DFT results

β-Si3N4(0001) with 6.0 OH and 6.0 NH per nm², reaction O-H* + Ru(EtCp)2 → O-Ru(EtCp)* + EtCpH (Ru(EtCp)2 = bis(ethylcyclopentadienyl)ruthenium) at a full inhibitor layer of bis(dimethylamino)dimethylsilane (bound by SiMe2(NMe2)2 + H* → SiC4H12N* + C2H7N; 2.0 per nm²), less one molecule per cell,, 1.50 nm² cell, gas at 10 Pa / transition-state theory on ωB97M-V//r2SCAN+rVV10 (remark: not checked against measurements; from a constrained structure, not a true saddle; the slab has a lower form; with estimated vibrations) / log10 of the net rate per site in s⁻¹, ignoring competing reactions (150 °C): -18.1 / log10 of the net rate per site in s⁻¹, ignoring competing reactions (250 °C): -13.5 / log10 of the net rate per site in s⁻¹, ignoring competing reactions (350 °C): -10.5
clean Ru(0001), reaction Hf(NEtMe)4 → C12H31HfN4* + H* (by C-H scission; Hf(NEtMe)4 = tetrakis(ethylmethylamido)hafnium) at a full inhibitor layer of aniline (bound by aniline → C6H6N* + ½ H2; 1.9 per nm²), 1.57 nm² cell, gas at 10 Pa / transition-state theory on r2SCAN+rVV10 (remark: not checked against measurements; assumes that the H is carried off; with estimated vibrations) / log10 of the net rate per site in s⁻¹, ignoring competing reactions (150 °C): -1.0 / log10 of the net rate per site in s⁻¹, ignoring competing reactions (250 °C): -2.1 / log10 of the net rate per site in s⁻¹, ignoring competing reactions (350 °C): -2.9
amorphous SiO2 with 4.1 OH/nm², reaction C2H3O2* + H2 → AcOH + H* at a full inhibitor layer of acetic acid (bound by AcOH + OH* → C2H3O2* + H2O; 3.4 per nm²), 1.45 nm² cell, gas at 10 Pa / transition-state theory on optB88-vdW//r2SCAN+rVV10 (remark: r2SCAN+rVV10 missed its lab check on layers' densities and losses; one patch of a glass that a learned potential made; the loss may only thin the layer; the slab has a lower form) / log10 of the net rate per site in s⁻¹, ignoring competing reactions (150 °C): -18.3 / log10 of the net rate per site in s⁻¹, ignoring competing reactions (250 °C): -14.4 / log10 of the net rate per site in s⁻¹, ignoring competing reactions (350 °C): -11.8 / log10 of the net rate per site in s⁻¹, ignoring competing reactions (450 °C): -9.8
clean W(110), reaction HfCp(NMe2)3 → Hf(C5H5)(NMe2)2* + NMe2* (HfCp(NMe2)3 = (cyclopentadienyl)tris(dimethylamido)hafnium) at a full inhibitor layer of acetic acid (bound by AcOH → C2H3O2* + ½ H2; 7.4 per nm²), less one molecule per cell,, 1.48 nm² cell, gas at 10 Pa / transition-state theory on r2SCAN+rVV10 (remark: not checked against measurements; from a constrained structure, not a true saddle; the final products' energy is unknown; the inhibitors move aside, over an unknown barrier; with estimated vibrations) / log10 of the net rate per site in s⁻¹, ignoring competing reactions (150 °C): -59.9 / log10 of the net rate per site in s⁻¹, ignoring competing reactions (250 °C): -49.8 / log10 of the net rate per site in s⁻¹, ignoring competing reactions (350 °C): -42.9
amorphous HfO2 with 6.7 OH/nm², reaction O-H* + Hf(NMe2)4 → O-Hf(NMe2)3* + HNMe2 (Hf(NMe2)4 = tetrakis(dimethylamido)hafnium) at a full inhibitor layer of hexamethyldisilazane (bound by SiMe3(NHSiMe3) + H* → SiC3H9* + SiC3H11N; 2.5 per nm²), 1.19 nm² cell, gas at 10 Pa / transition-state theory on r2SCAN+rVV10 (remark: not checked against measurements; a surface atom is drawn up, over an unknown barrier; one patch of a glass that a learned potential made; the top may be a constrained point on the way into the layer; with estimated vibrations) / log10 of the net rate per site in s⁻¹, ignoring competing reactions (150 °C): -14.3 / log10 of the net rate per site in s⁻¹, ignoring competing reactions (250 °C): -12.6 / log10 of the net rate per site in s⁻¹, ignoring competing reactions (350 °C): -11.4
bare Cu(111), reaction SiMe2(nBu)(NMe2) → C8H20NSi* + H* (by C-H scission; SiMe2(nBu)(NMe2) = butyl(dimethylamino)dimethylsilane), 1.48 nm² cell, gas at 10 Pa / transition-state theory on rev-vdW-DF2//r2SCAN+rVV10 (remark: this method missed its lab check on sticking probabilities; a lower path may exist; assumes that the H is carried off) / log10 of the net rate per site in s⁻¹, ignoring competing reactions (150 °C): -5.8 / log10 of the net rate per site in s⁻¹, ignoring competing reactions (250 °C): -5.3 / log10 of the net rate per site in s⁻¹, ignoring competing reactions (350 °C): -5.0 / log10 of the net rate per site in s⁻¹, ignoring competing reactions (450 °C): -4.7
amorphous Al2O3 with 7.2 OH per nm², reaction Ru(tmm)(CO)3 → Ru(tmm)(CO)2* + CO (Ru(tmm)(CO)3 = tricarbonyl(trimethylenemethane)ruthenium) at a full inhibitor layer of acetylacetone (enol) (bound by Hacac + OH* → C5H7O2* + H2O; 3.6 per nm²), less one molecule per cell,, 1.11 nm² cell, gas at 10 Pa / transition-state theory on ωB97M-V//r2SCAN+rVV10 (remark: not checked against measurements; an unconfirmed saddle; one patch of a glass that a learned potential made; the slab has a lower form; with estimated vibrations) / log10 of the net rate per site in s⁻¹, ignoring competing reactions (150 °C): -17.5 / log10 of the net rate per site in s⁻¹, ignoring competing reactions (250 °C): -14.2 / log10 of the net rate per site in s⁻¹, ignoring competing reactions (350 °C): -11.9